First-principles data

With scalar-relativistic r²SCAN, we obtain for an isolated neutral Cs–Lu atom pair (lowest-energy state found, separate α and β spatial orbitals) (remark: spin-contaminated, so the true ground state's may differ) a N↑ − N↓ at 0.45 Å separation of 0.00, a N↑ − N↓ at 0.5 Å separation of 0.00, a N↑ − N↓ at 1.4 Å separation of 0.00, a N↑ − N↓ at 1.5 Å separation of 0.00 and a N↑ − N↓ at 1.6 Å separation of 0.00. Calculations on a freestanding 2.27 nm (111) film of cubic Cu (Fm3̄m) (11-layer slab) with RPBE on rescaled r²SCAN geometries (remark: not checked against measurements) yield an energy ΔE above the bulk crystalline phase (T = 0 K) of 0.072 eV per atom and an excess energy per unit nominal surface area at 0 K of 1.09 J m⁻².